DFT results

1. orthorhombic Cs2CdSi (#63): PET-OMat-S (machine-learned potential) lowest zone-center optical phonon frequency (negative if imaginary) 34.28 1/cm
2. NiSn2 (I4/mcm): MACE-MPA-0 (machine-learned potential) lowest zone-center optical phonon frequency (negative if imaginary) 90.53 1/cm
3. C8H12 (C2/c): rVV10 lowest zone-center optical phonon frequency (negative if imaginary) 58.99 1/cm
4. cubic CaTiS3 (#221): WC lowest zone-center optical phonon frequency (negative if imaginary) -105.2 1/cm
5. B2Sc3N4P (I-4m2): PET-OMAD-S (machine-learned potential) lowest zone-center optical phonon frequency (negative if imaginary) -328.4 1/cm
6. hexagonal Pu2Fe (#189): PET-OMat-S (machine-learned potential) lowest zone-center optical phonon frequency (negative if imaginary) 11.52 1/cm
7. tetragonal MoCo5Si4 (#123): r²SCAN (remark: doubtful) lowest zone-center optical phonon frequency (negative if imaginary) 75.90 1/cm
8. orthorhombic TiIr2 (#65): GGA-PBEsol lowest zone-center optical phonon frequency (negative if imaginary) 93.07 1/cm
9. cubic Ba2CaWO6: r²SCAN lowest zone-center optical phonon frequency (negative if imaginary) -81.83 1/cm
10. TaNb2VN4 (Pmm2): GGA-PBEsol lowest zone-center optical phonon frequency (negative if imaginary) 184.7 1/cm
11. tetragonal Mg5PdIn (#123): GGA-PBEsol lowest zone-center optical phonon frequency (negative if imaginary) 95.61 1/cm
12. triclinic C28H26N4S4 (#2), P = 1.5 GPa: rVV10 (remark: doubtful: the cell isn't fully relaxed) lowest zone-center optical phonon frequency (negative if imaginary) 41.66 1/cm